vdW-DF-C09 predicts that LaHfPt2 (space group Amm2) has an electronic DOS in a window of about ±0.2 eV centered on the Fermi energy of 0.635 states/eV per atom and a mean Fermi speed of 4.350 10⁵ m/s.
DFT (PBE) predicts that NbTiLaNaO6 (space group F-43m, no. 216) has an electronic DOS in a window of about ±0.2 eV centered on the Fermi energy of 0.213 states/eV per atom.